Calculations on interstitial La in amorphous Al3O3N (in the +1 charge state, mean over the most stable site of each cell) with DFT (r2SCAN) (remark: a learned potential made the glass) yield a Bader charge of La of 1.90 e and a total spin moment of the cell of 0.0 μB.